Calculated properties

Task: estimate the r²SCAN with a full core hole result for an O atom (neighbours Zn at 1.85 Å (which has 3 O), Zn at 1.93 Å (4 O), In at 2.07 Å (5 O); 3.37 Å from the defect) at an O vacancy (charge +2; the missing O was bonded to 1 Ga and 3 Zn; nearest metals Zn at 2.3 Å, Zn at 2.4 Å, Zn at 2.6 Å, Ga at 3.0 Å and Zn at 3.4 Å) in amorphous oxide with a metal composition of In:Ga:Zn = 2:1:3 (remark: such values missed their lab check; a learned potential made the glass).
Answer: O K-edge absorption onset shift relative to the same atom without the defect 0.18 eV and O K-edge XAS centroid shift vs. the same atom in the defect-free structure 0.06 eV

Q: What does r²SCAN+rVV10 give for one Ar atom in WO$_{3}$ (amorphous) (bottleneck of one cell, d(center–nearest atom) = 2.71 Å in the unperturbed host, guest–host d$_{min}$ = 2.97 Å for Ar···O) (remark: a learned potential made the glass; its cells are open ones, with large voids; a lower path may be missing; the top is approximate, as no saddle converged)?
A: The diffusion jump length λ is 3.5 angstrom, the max net atomic shift over the hop (glass atoms only) is 0.0 angstrom, the energy barrier for that single jump from its higher-energy side at coarser settings is 0.05 eV and the single-hop migration barrier from the deeper site (coarser settings) is 0.10 eV.